The (11-20) facet of Co<sub>2</sub>Pd<sub>3</sub>Ni (P3m1, trigonal) (5.3 Å thick) was studied in DFT-HSE06 (remark: doubtful: it includes the strain energy of another functional's geometry), where its E<sub>surf</sub> equals 1.59 J m-2. Within DFT (LDA), a (001) film of Pb2RuBiO6 (about 8 Å thick (on the ordered crystal's own axes), with Ba for the outermost Pb) is found to have an E<sub>vac</sub> − E<sub>F</sub> of 2.67 eV. The (010) facet of Ca<sub>2</sub>LaIr (Pnma, orthorhombic) (9.6 Å thick) was studied in DFT-PBEsol, where its mean nearest-neighbour distance equals 2.843 Å, its slab thickness d between the centres of the outermost atoms equals 8.078 Å and its minimum atomic pair distance r<sub>min</sub> equals 2.708 Å. The Re<sub>Al</sub> defect in B8 AlP (on 1 of 24 sublattice sites) was studied in rev-vdW-DF2, where its electronic density of states near the Fermi level (within about 0.4 eV) equals 0.236 states/eV per atom.